Calculations on orthorhombic La2ZnAg7 (No. 38) with PET-OMat-S (machine-learned potential) (remark: doubtful: the cell and its end members may not have kept one structure) yield a LaZn4–LaAg4 mixing energy (Cmcm endmembers as reference) of -9.850 meV/atom.